DFT results

When CH3Br adsorbed on W(110) is calculated with rev-vdW-DF2, the d_min(Br–W), adsorbate Br to surface W is 2.70 Å, the maximum C-H bond length within the adsorbate is 1.10 Å and the r(C–Br) within the adsorbate is 2.07 Å.